La2PtSr (space group #160)
functional: r2SCAN
density of states at the Fermi energy including spin-orbit interaction: 1.02 per eV per atom